Calculated properties

We ran r2SCAN on the Ir2Ni5Ga(110) surface [Fmmm, No. 69] (6.3 Å slab) (remark: doubtful) and found that its surface energy per unit area is 1.8 J m⁻². When a neutral O vacancy (3-fold site) in a sheet of AgSeO3 (20 atoms per supercell) is calculated with HSE06, the density of states N(E) averaged over approximately E_F ± 0.4 eV is 0.251 states/eV per atom. We ran r2SCAN on WMn2Ga [Fm-3m] and found that its density of states N(E) averaged over approximately E_F ± 0.4 eV is 0.450 states/eV per atom, its spin polarization around the Fermi energy is -7.01 % and its maximum spin magnetic moment on a single atom is 3.322 Bohr magnetons. We ran TM on O on the N site in AcZn2PN4 [I-42m, No. 121] (1 of 16 replaced) and found that its calculated largest gap near E_F is 1.313 eV and its calculated energy gap between occupied and unoccupied states is 0.000 eV. When Ge on the Si site in Sc2SiS [Cmcm, No. 63] (1 of 8 replaced) is calculated with HSE06, the density of states N(E) averaged over approximately E_F ± 0.4 eV is 0.388 states/eV per atom. When the Mg2Y3Ag(110) surface [P4/mmm, No. 123] (5.2 Å slab) is calculated with BEEF-vdW (remark: doubtful: it includes the strain energy of another functional's geometry), the surface energy per unit area is 1.0 J m⁻². When the (001) surface of InAlSe2 [C2/c] (22.1 Å film) is calculated with LAK, the electron affinity (EA) is 3.8 eV. We ran PBE0-1/3 on KLi2Sb [Pmmn, No. 59] and found that its calculated band gap is 2.5 eV. When Zr on the Lu site in LuCo3B2 [P6/mmm, No. 191] (1 of 6 replaced) is calculated with r2SCAN, the density of states N(E) averaged over approximately E_F ± 0.4 eV is 0.526 states/eV per atom. When the (110) surface of BeCdSe2 [I-42d] (8.0 Å film) is calculated with vdW-DF-cx (remark: doubtful: it includes the strain energy of another functional's geometry), the surface energy per unit area is 0.5 J m⁻². We ran HSE06 on MgAg2SiS4 [I-42m, No. 121] and found that its effective mass of electrons is 0.25 m_e. When the Hf2CoGe2(100) surface [P4/mbm, No. 127] (6.2 Å slab) is calculated with r²SCAN+rVV10, the work function φ is 4.1 eV. We ran rev-vdW-DF2 on Cd on the Ta site (4-fold site) in pentatantalum trisilicide [Fmmm, No. 69] (1 of 20 replaced) and found that its density of states N(E) averaged over approximately E_F ± 0.4 eV is 0.387 states/eV per atom. We ran r2SCAN on Nb2V3Tl [Amm2, No. 38] and found that its density ρ is 9.135 g/cm³, its nearest-neighbor distance averaged over all atoms is 2.589 Å, its a-axis lattice constant is 3.273 Å, its unit cell dimension b is 4.680 Å, its c is 12.89 Å and its average distance between V and its 2 nearest neighbours is 2.495 Å. We ran DD-RSH-CAM on a neutral V vacancy in SrAlVO5 [C2/c] (32-atom cell) and found that its calculated energy gap between occupied and unoccupied states is 2.366 eV, its total spin moment per cell is 1 Bohr magnetons and its maximum spin magnetic moment on a single atom is 0.493 Bohr magnetons. We ran r2SCAN on Tc on the Ru site (site 1 of 3) in high-temperature Ru2Ge3 (1 of 16 replaced) and found that its calculated largest gap near E_F is 0.418 eV and its calculated energy gap between occupied and unoccupied states is 0.000 eV. Measurements on undoped Ru2Ge3 (tetragonal (high-temperature), P-4c2) find a band gap of 0.34 eV (high-temperature phase, from resistivity, resistivity vs temperature). When the Ca4PtAu(101) surface [P4/mmm, No. 123] (16.2 Å slab) is calculated with HISS, the density of states N(E) averaged over approximately E_F ± 0.2 eV is 0.355 states/eV per atom. When Nb on the vanadium site (13-fold site) in divanadium phosphide [Pnma, No. 62] (6.25% Nb doping) is calculated with r2SCAN, the a-axis lattice constant is 6.174 Å, the unit cell dimension b is 3.281 Å, the c is 7.542 Å, the average nearest-neighbor distance at the 13-coordinate dopant site is 2.788 Å and the ΔV_atom/V_atom is 1.513 %. When ScIrO4 [P21/c, No. 14] is calculated with SevenNet-0 (machine-learned potential), the bulk modulus B is 149 GPa. When the Sc4C2SbTe(11-20) surface [P-6m2, No. 187] (8.6 Å slab) is calculated with PBEsol (remark: doubtful: this method may have relaxed the cell to another structure than the given one), the work function φ is 3.5 eV. When Lu on the Zr site in Ti2ZrMoC4 [R3m, No. 160] (1 of 4 replaced) is calculated with PBEsol, the ΔE_sub is 0.9 eV. We ran DSH on a neutral Cd vacancy (site 5 of 5) in MgCd5Se2Te4 [P3m1, No. 156] (36 atoms per supercell) (remark: doubtful: the moment doesn't fit the electron count, so bands are partly filled on this k-mesh) and found that its calculated largest gap near E_F is 1.424 eV, its calculated energy gap between occupied and unoccupied states is 0.000 eV, its total spin moment per cell is 1 Bohr magnetons and its maximum spin magnetic moment on a single atom is 0.206 Bohr magnetons. We ran r2SCAN on the K2PbSn2Se4(010) surface [C2/m, No. 12] (4.2 Å slab) and found that its electron affinity (EA) is 3.5 eV. We ran PBEsol on the (010) surface of La2RhGa [P21/m] (5.9 Å film) and found that its work function φ is 2.9 eV.